Calculated properties

According to r2SCAN+rVV10, a silicon interstitial in ordered GeSe0.25S0.75 (P-1) (alloy with ordered site occupancies) has a distance from the Si atom to its nearest neighbour, S (charge +4) of 2.14 Å, a distance from the Si atom to its nearest neighbour, S (charge +2) of 2.14 Å and a distance from the Si atom to its nearest neighbour, S (charge -2) of 2.10 Å.

At the HSE06 on r2SCAN+rVV10 geometries level, tetragonal P42/nmc ZrO2 with Sc substituting 3.12% of the cation sites and H substituting 1.56% of the anion sites (stress-free, Zr31ScO63H SQS supercell, one configuration) (remark: not checked against measurements) shows a highest filled level relative to the polar Pca21 phase's (aligned at the anions) of 0.11 eV and a lowest empty level relative to the polar Pca21 phase's (aligned at the anions) of 0.04 eV.

At the ωB97M-V/SMD//B3LYP-D4 level, the 2nd intermediate of water cleaving the Ge–Si bond of Ge(SiH3)(OH)2–SiH3 (cluster model, SiGe) in aqueous solution (4 further explicit waters, in pure water, associative path; at this point: with the bond broken and a new group on the center) shows an intrinsic atomic orbital charge on the central Ge of 1.31 e and an intrinsic atomic orbital charge on the leaving Si of -0.25 e.

According to LAK ΔSCF on r2SCAN geometries, an O atom (neighbours Ga at 1.87 Å (which has 4 O), Ga at 1.91 Å (3 O), Ga at 1.95 Å (5 O); 3.55 Å from the defect) at an O vacancy (charge 0; the missing O was bonded to 4 Ga; nearest metals Ga at 2.0 Å, Ga at 2.1 Å, Ga at 2.3 Å, Ga at 2.3 Å and Ga at 3.1 Å) in Ga2O3 with an amorphous structure (remark: not checked against measurements; a learned potential made the glass) has a core-level O 1s binding-energy shift (relative to its element's mean in the defect-free film) of -0.31 eV.

According to LAK on r2SCAN geometries, a Zn atom (bonded to 4 O; 2.78 Å from the defect) at an O vacancy (charge +2; the missing O was bonded to 1 In and 2 Zn; nearest metals In at 2.2 Å, Zn at 2.7 Å, Zn at 2.8 Å, Zn at 2.8 Å and Zn at 3.0 Å) in amorphous mixed oxide of indium, gallium and zinc in the atomic proportions 5:1:6 (remark: such values missed their lab check; a learned potential made the glass; includes a lasting rearrangement of the glass) has a quadrupole coupling C_Q of ⁶⁷Zn of -43.0 MHz.

At the r2SCAN molecular dynamics level, the recoil ejection of Al from the surface of hydroxylated α-Al2O3 (0001) slab with 15.3 bridging OH per square nanometre (kick along the outward normal to the Al atom, which has 6 Al-O bonds to the surface and lies 1.76 Å below the highest atom, 1.37 nm² cell at 0 K, one trajectory after a recoil of 8.111 eV, the departing fragment being the kicked atoms with any ligands that hung on them, less any that have broken away) (remark: may be off, as the trajectory didn't conserve energy well) shows a kinetic energy of the departing fragment along the normal (at 144.17 fs) of 1.31 eV, a kinetic energy of the departing fragment along the normal (at 160.67 fs) of 1.06 eV, a kinetic energy of the departing fragment along the normal (at 230.69 fs) of 0.26 eV and a kinetic energy of the departing fragment along the normal (at 259.24 fs) of 0.36 eV.

According to r2SCAN, an O atom (bonded to 1 In and 2 Zn; 2.97 Å from the defect) at an O vacancy holding one H (charge +1; as H on metal; the missing O was bonded to 1 Ga and 3 Zn; nearest metals Zn at 1.8 Å, Zn at 2.0 Å, Zn at 2.3 Å, Ga at 2.9 Å and Zn at 3.4 Å) in amorphous mixed oxide of indium, gallium and zinc in the atomic proportions 2:1:3 (remark: not checked against measurements; a learned potential made the glass; without the cell's charged background, about 0.2 eV higher per unit of positive charge; with the core hole its sign may differ) has an initial-state O 1s binding-energy shift (relative to its element's mean in the defect-free film) of -0.35 eV and an initial-state O 1s binding-energy shift (relative to the same atom without the defect) of -0.15 eV.

At the r2SCAN+rVV10//rev-vdW-DF2 level, NH2 adsorbed on Mo(110) precovered with 1.1 PhMe per nm² (1.75 nm² cell) (remark: the same calculation in rev-vdW-DF2 missed its lab check on clean surfaces; the clean surface's cell may differ in width) shows a change in adsorption energy from the clean surface (positive if weaker) of 0.09 eV.

According to ωB97M-V/SMD//B3LYP-D4, Hf–O bond cleavage by H3PO4 in the hafnium silicate cluster model Hf(OH)3-OSi(OH)3 in aqueous solution (3 added explicit waters, c(etchant) = 1 mol/L, via initial addition of the new group to the metal) (remark: this method missed its lab check; the change with temperature is unreliable; the metal has fewer neighbors than in many solids, so may react far more easily than its film; the metal may hold too few waters; ωB97M-V's barriers on metals are below measured ones; forms with a further bridge, which can be much lower, were left out) has a log10 of the Eyring rate per bond in s⁻¹ (80 °C, 1 mol/L of etchant) of 3.5 and a log10 of the Eyring rate per bond in s⁻¹ (160 °C, 1 mol/L of etchant) of 5.1.

According to HSE06, hafnium-site tantalum next to oxygen-site nitrogen in ordered Hf0.5Zr0.5O2 (Pc) (polar orthorhombic polymorph, (001) planes occupied alternately by hafnium and zirconium, net charge +1, electron spin 1/2, at the oxygen position averaging 2.11 Å from 2 Hf and 1 Zr, symmetry close to C1) (remark: this charge is never the stable one) has a net spin on all the Hf atoms of 0.00 electrons, a net spin on all the N atoms of 0.83 electrons, a net spin on all the O atoms of 0.20 electrons, a net spin on all the Ta atoms of -0.01 electrons and a net spin on all the Zr atoms of -0.01 electrons.

According to harmonic transition-state theory on RPBE//rev-vdW-DF2, O2(ad) → 2 O(ad) on the hfac-precovered Ru(0001) surface, 1.3 hfac per nm² (1.59 nm² cell, hfac: hexafluoroacetylacetonate) (remark: no saddle was found on the path) has a log10 of the backward rate constant in s⁻¹ (300 °C, per site at unit coverages) of -20.1.

At the r2SCAN+rVV10//rev-vdW-DF2 level, the reaction MoH2Cp2* → MoH2(cyclo[CCHCHCHCH])(Cp)* + H* on Mo/Si-terminated tetragonal MoSi2(110) (remark: the same calculation in rev-vdW-DF2 missed its lab check) shows an activation barrier from the adsorbed reactant of 0.52 eV and an energy of the transition state relative to the gas-phase reactant of -2.33 eV.

According to r2SCAN+rVV10, ZrO2 + 6.25 at.% La + 6.25 at.% V (cation basis), orthorhombic Pbca, antipolar (stress-free, Zr28La2V2O64 SQS supercell, one configuration) has an effective coordination number of O of 3.2 and a mean bond length of O of 2.122 Å.

At the TASK level, an O vacancy with Mg in place of Hf beside it near the interface of monoclinic HfO2(001) on amorphous SiO2 (d = 0.2 Å from interface 1 into m-HfO2) (remark: one site in one model; shallow levels aren't counted; the defect moves or rebonds away from this site; a nearby site is lower; a lower state of another sort isn't counted) shows a stable charge with the Fermi level at the VBM of monoclinic HfO2 of 2 e and a stable charge with the Fermi level at the CBM of monoclinic HfO2 of -2 e.

At the r2SCAN level, yttrium impurity atoms dissolved in Ti5Si3 (P63/mcm) (chemical potentials bounded by the elemental phases or spontaneous vacancy formation, competing compounds not considered) (remark: this method missed its lab check; this route is in doubt) shows an equilibrium activation energy of diffusion by Ti vacancies, from its most stable site (Ti-rich) of 5.72 eV and an equilibrium activation energy of diffusion by Ti vacancies, from its most stable site (Si-rich) of 4.42 eV.

At the all-electron r2SCAN ΔSCF on r2SCAN+rVV10 geometries level, a C atom (bonded to 3 H and Ga; one of 2 alike) of gaseous chlorodimethylgallium (GaMe2Cl) (gas phase, single molecule) (remark: its lab check passed, but lacked some of these elements) shows a core-level C 1s binding-energy shift (relative to C bonded to 4 H in gaseous CH4) of -0.62 eV.

According to r2SCAN+rVV10, a top Ti atom (originally bonded to 4 O and 2 F) carrying 4 NMe2 (the surface has 4 F fewer) on fluorinated anatase TiO2(101) at 10.3 F/nm² (1.16 nm² surface cell) (remark: a state may be metastable) has a Bader charge of the Ti atom of 2.13 e, a total Bader charge of the ligands of -1.58 e, an outward displacement of the Ti atom of 1.98 Å, a length of the Ti atom's shortest bond to the surface of 2.24 Å and a number of the Ti atom's remaining bonds to the surface of 2.

At the r2SCAN level, brittle cleavage parallel to the (110) crystallographic plane of GaN (F-43m) (both surfaces Ga–N terminated, initial interplanar distance 1.59 Å at the cleavage plane) shows a rigid separation energy (at a rigid opening of 0.15 Å) of 0.188 J/m², a rigid separation energy (at a rigid opening of 0.3 Å) of 0.628 J/m², a rigid separation energy (at a rigid opening of 0.45 Å) of 1.181 J/m², a rigid separation energy (at a rigid opening of 0.52 Å) of 1.452 J/m², a rigid separation energy (at a rigid opening of 0.6 Å) of 1.759 J/m² and a rigid separation energy (at a rigid opening of 0.8 Å) of 2.485 J/m².

At the r2SCAN level, an O atom (bonded to 2 In and 2 Ga; 2.92 Å from the defect) at interstitial H (charge +1; as a hydroxyl; nearest metals Ga at 2.4 Å, Ga at 2.4 Å, Ga at 2.4 Å, In at 2.8 Å and In at 2.9 Å) in a-InGaO (In:Ga = 2:1) (remark: not checked against measurements; a learned potential made the glass; without the cell's charged background, about 0.2 eV higher per unit of positive charge; with the core hole its sign may differ) shows an initial-state O 1s binding-energy shift (relative to its element's mean in the defect-free film) of 0.52 eV and an initial-state O 1s binding-energy shift (relative to the same atom without the defect) of 0.30 eV.

According to r2SCAN, an O atom (bonded to 1 In and 2 Ga; 3.06 Å from the defect) at interstitial H (charge -1; as H on metal; nearest metals Ga at 1.8 Å, In at 2.1 Å, In at 2.4 Å, In at 3.3 Å and Ga at 3.5 Å) in amorphous In-Ga oxide (In:Ga = 1:2) (remark: not checked against measurements; a learned potential made the glass; usually not the lowest form at this charge; includes a lasting rearrangement of the glass; without the cell's charged background, about 0.2 eV higher per unit of positive charge; with the core hole its sign may differ) has an initial-state O 1s binding-energy shift (relative to its element's mean in the defect-free film) of -0.17 eV and an initial-state O 1s binding-energy shift (relative to the same atom without the defect) of -0.11 eV.

According to PBEsol on rescaled r2SCAN geometries, a suspended (10-10)-oriented film, 1.94 nm in thickness, of Al3Ir (P63/mmc) (conduction along [1-210] at 300 K, 16 layers of atoms, each face ending in aluminum) (remark: not checked against measurements; partly reconstructed from the ideal cut) has a ballistic conductance per width (Fermi level shifted by -0.2 eV) of 11.5 G₀/nm, a ballistic conductance per width (Fermi level shifted by -0.1 eV) of 10.2 G₀/nm, a ballistic conductance per width (Fermi level shifted by +0.1 eV) of 8.97 G₀/nm and a ballistic conductance per width (Fermi level shifted by +0.2 eV) of 7.97 G₀/nm.

At the r2SCAN+rVV10 on rev-vdW-DF2 geometries level, an ordered monolayer of the carboxylic acid C12H24O2 (R-COOH → RCOO* + ½ H2, R = undecyl) on bare Ag(111) surface (remark: this kind of calculation missed its lab check) shows a packing density with the lowest energy per molecule (out of 3.97, 4.63 and 5.56) of 5.56 molecules/nm².

At the r2SCAN level, an In atom (bonded to 6 O; 3.50 Å from the defect) at an O vacancy holding two H (charge +2; as one H on metal and a hydroxyl; the missing O was bonded to 1 In and 2 Ga; nearest metals Ga at 1.9 Å, Ga at 2.2 Å, In at 2.8 Å, In at 3.4 Å and In at 3.5 Å) in amorphous In-Ga-Zn oxide (In:Ga:Zn = 3:1:1) (remark: such values missed their lab check, which had only other elements; a learned potential made the glass) shows a quadrupole coupling C_Q of ¹¹⁵In of 148 MHz and a field-gradient asymmetry η of 0.33.

According to r2SCAN, an O vacancy near the interface of HfSiO4 on Si(001) (4.0 Å into the amorphous HfSiO4 from interface 1, the upper (001) face of Si against HfSiO4, at a site bonded to 2 Hf + 1 Si, Fermi level at the VBM of Si, against O2 molecules) (remark: one site in one model; includes a wider rearrangement of the stack; a nearby site is lower; a lower state of another sort isn't counted; the defect moves or rebonds away from this site; not converged with the cell's size; a lower structure may be missing; not checked against measurements) has a formation energy (charge +2) of 5.11 eV.

At the PW6B95-D3(BJ)//ωB97X-D3(BJ) level, Sn(CH3)4 + HBr → Sn(CH3)3Br + CH4 (gas-phase protonolysis) (remark: the same calculation in ωB97M-V missed its lab check on activation energies) shows an activation enthalpy at 298 K (from separated reactants, singlet path) of 70.6 kJ/mol.

At the HSE06 on r2SCAN geometries level, an O atom (bonded to 3 In and 1 Zn; 3.77 Å from the defect) at an O vacancy (charge 0; the missing O was bonded to 3 In and 1 Zn; nearest metals In at 2.0 Å, In at 2.1 Å, In at 2.5 Å, Zn at 2.8 Å and In at 3.0 Å) in amorphous In-Zn oxide (In:Zn = 2:1) (remark: such values missed their lab check; a learned potential made the glass; it may ionize in a larger cell) shows a quadrupole coupling C_Q of ¹⁷O of 2.26 MHz.

At the r2SCAN molecular dynamics level, the recoil ejection of N from the surface of TiN(111), with a full layer of O in the places of the next N (outward normal impulse on the nitrogen atom, bound to the surface via 6 titanium neighbors and recessed 2.18 Å from the highest atom, recoil energy 18.31 eV, one trajectory in a 0.93 nm² cell at 0 K) shows a rise of the N (at 37.29 fs) of 3.55 Å, a rise of the N (at 48.36 fs) of 4.08 Å, a rise of the N (at 57.92 fs) of 4.53 Å and a rise of the N (at 69.2 fs) of 5.07 Å.

At the ωB97M-V//ωB97X-D3(BJ) level, the reactant complex of the gas-phase oxidative addition Pt(CH3)2(cod) + HF → PtH(CH3)2(cod)F (singlet; cod: 1,5-cyclooctadiene) (remark: not checked against measurements) shows an enthalpy at 298 K relative to the separated reactants of -30.8 kJ/mol.

At the r2SCAN on PBEsol geometries level, random substitution of aluminum by arsenic in Al (Fm-3m) (c = 12.0/100 per lattice site) shows a rough share of the projected density of states at the Fermi level (on Al) of 77 % and a rough share of the projected density of states at the Fermi level (on As) of 23 %.

At the transition-state theory on rev-vdW-DF2//r2SCAN+rVV10 level, the etch step Br2(g) → Br (held as an anion, near the surface but with no covalent bond to it) + Br (on the site's own Ge and its neighbour Ge), with the surface's Ge-Ge (the named bond) parted (the first reaction of Br2 near the Ge-Ge chain bond of (*Ge)(*GeH)2GeBr) on Ge(110) terminated with one H per outermost Ge atom (1.36 nm² surface cell) (remark: r2SCAN+rVV10 missed its lab check on barriers; a lower path may exist; another bond may react more easily) shows a log10 of the rate of crossing the barrier in s⁻¹ (from the gas at 1 Torr, per free site, 25 °C) of -3.5, a log10 of the rate of crossing the barrier in s⁻¹ (from the gas at 1 Torr, per free site, 250 °C) of -1.1, a log10 of the rate of crossing the barrier in s⁻¹ (from the gas at 1 Torr, per free site, 600 °C) of 0.2, a log10 of the rate constant of crossing the barrier in s⁻¹ (from the adsorbed state, 25 °C) of 0.9, a log10 of the rate constant of crossing the barrier in s⁻¹ (from the adsorbed state, 250 °C) of 5.9 and a log10 of the rate constant of crossing the barrier in s⁻¹ (from the adsorbed state, 600 °C) of 8.5.

According to RPBE, substitutional Mn on the Al site of the Σ9(221)[1-10] symmetric tilt grain boundary in CsCl-type NiAl (number of solute atoms per unit GB area = 1.35 nm⁻²) (remark: not checked against measurements; a lower structure may exist) has a segregation energy from the same sort of site in bulk NiAl (negative if bound) (most stable site) of -0.13 eV.

According to HSE06, an N vacancy near the interface of SiO2 on Si3N4 (model 2) (within a-Si3N4, 6.3 Å beyond interface 2, first shell of 3 Si) (remark: one site in one model; this method missed its lab check) has an isotropic Si-29 hyperfine coupling of the atom with the most spin (charge state 0) of -1033.5 MHz.